Computed values

- tetragonal Mo4Ti3Cu24AgSe32 (space group I-42m, no. 121): DFT (r2SCAN) incompressibility 40 GPa
- tetragonal Zn4Cd11MgSe16 (space group I-42m, no. 121): r2SCAN+rVV10 incompressibility 57 GPa
- hexagonal GaNb4C2 (space group P63/mmc, no. 194): DFT (PBEsol) incompressibility 212 GPa
- trigonal Ge2Te3 (space group P-31m, no. 162): DFT (r2SCAN) incompressibility 23 GPa
- tetragonal Al4Cu3Co (space group P4/mmm, no. 123): DFT (r2SCAN) incompressibility 147 GPa
- orthorhombic PtLaO3 (space group Pbcm, no. 57): DFT (r2SCAN) incompressibility 117 GPa
- tetragonal SnGaMn (space group I4/mmm, no. 139): DFT (r2SCAN) incompressibility 67 GPa
- rhombohedral Fe6LiGe5 (space group R-3m, no. 166): DFT (r2SCAN) incompressibility 116 GPa